Calculated properties

Ba4P (space group R-3m) / DFT-r2SCAN / atomic volume 58.2 Å³/atom
BeMgTe2 (space group I-42d) / PBE0 / atomic volume 27.5 Å³/atom
Ru6Bi4O19 (space group P1) / DFT-r2SCAN / atomic volume 12.5 Å³/atom
Bi2ZnTi4 (space group I4/mcm) / DFT-r2SCAN / atomic volume 20.2 Å³/atom